Computed values

| compound | space group | theory | G_Hill [GPa] | E_VRH [GPa] | elastic tensor component C11 [GPa] | elastic tensor component C12 [GPa] | elastic tensor component C13 [GPa] | elastic tensor component C33 [GPa] |
|---|---|---|---|---|---|---|---|---|
| Rb2Cd2AsBi | #99 | PET-MAD-S 1.6 (machine-learned potential) | 13.19 | 32.92 | 47.41 | 8.72 | 13.25 | 32.25 |